First-principles data

NbSiC2 (space group P3m1), P3m1 order with 12% unlike pairs by DFT (PBE) → theoretical density 4.878 g/cm^3, average nearest-neighbor distance ⟨d<sub>NN</sub>⟩ 1.975 angstrom, unit-cell edge length a 3.227 angstrom, cell length c 21.89 angstrom